{"compound": "TiSiO4 (titanium orthosilicate)", "system": "(010)-cut slab, approximately 9 Å thick, indexed in the ordered unit cell, with Se on the outermost O sites", "method": "HSE06", "remark": "doubtful: the run may have ended in a false, metastable or unconverged electronic or spin state", "net moment [μB/atom]": 0.07}
{"compound": "orthorhombic CsCeCdSe3 (cesium cerium cadmium selenide)", "space_group": "Cmcm", "system": "rubidium substituting for cesium, 1 in every 6 substituted", "method": "PBEsol", "lattice constant a [Å]": 4.355, "lattice constant b [Å]": 15.70, "lattice constant c [Å]": 11.26, "mean distance from the doped site to its 13 nearest neighbours [Å]": 3.934, "change in volume per atom [%]": -0.624}
{"compound": "MgCd4O5", "space_group": "I-4", "method": "mTASK", "computed smallest direct gap [eV]": 1.661}
{"compound": "Li4Cd4TiAg", "space_group": "P4/m", "method": "PBEsol", "remark": "doubtful: the cell and its end members may not have kept one structure", "energy of mixing from Li2Cd2Ag and Li2Cd2Ti in the P4/m structure [meV/atom]": 54.51}
{"compound": "tetragonal Ti2NbSi2 (titanium niobium silicide)", "space_group": "P4/mbm", "system": "manganese substituting for titanium, 1 in every 12 substituted", "method": "r2SCAN", "lattice constant a [Å]": 6.691, "lattice constant c [Å]": 3.413, "mean distance from the doped site to its 6 nearest neighbours [Å]": 2.580, "change in volume per atom [%]": -0.399}
{"compound": "(100)-oriented monoclinic V-Pt-Ni compound V2PtNi8 surface", "space_group": "C2/m", "system": "12.4 Å thick film", "method": "r2SCAN", "work function [eV]": 4.73}
{"compound": "monoclinic Pd-Ag-Zn compound Pd8AgZn2", "space_group": "C2/m", "system": "neutral silver-on-palladium antisite defect (site 1 of 4), supercell size: 33 atoms", "method": "WC", "density of states within about 0.4 eV of the Fermi level [states/eV per atom]": 0.737}
{"compound": "chalcopyrite GaAlAs2", "space_group": "I-42d", "system": "(110) surface, 14.0 Å film", "method": "mBEEF", "electron affinity [eV]": 4.31}
{"compound": "trigonal MgPbSnS3 (magnesium lead tin sulfide)", "space_group": "P3m1", "method": "PBEsol", "lowest optical phonon at the zone centre (negative if imaginary) [cm⁻¹]": 55.59}
{"compound": "monoclinic Ag2Cr3TaS8 (silver chromium tantalum sulfide)", "space_group": "P2/m", "system": "neutral interstitial hydrogen, 28-atom supercell, referenced to the pure elements", "method": "SevenNet-0 (machine-learned potential)", "remark": "not the ground state", "defect formation energy [eV]": 2.11}
{"compound": "BaSrCuGe", "system": "(11-20) film, about 9 Å thick (on the ordered crystal's own axes)", "method": "optB88-vdW", "work function [eV]": 2.85}
{"compound": "Sr2Zr2Sb2OF2", "space_group": "I4/mmm", "system": "(100) surface, 4.3 Å film", "method": "SevenNet-0 (machine-learned potential)", "surface energy [J/m2]": 0.58}